First-principles data

According to r2SCAN, the (010) surface of Fe3Al2 (Fdd2) (9.2 Å film) has a work function of 4.39 eV.